Formula & Method & Remark & Energy at the penetration transition state, referenced to the free atom [eV] \\
\hline
one titanium atom on an unsupported, defect-free monolayer of 1H-WS$_{2}$ & HSE06+rVV10 on r2SCAN+rVV10 geometries & the same calculation in r2SCAN+rVV10 missed its lab check & 1.07 \\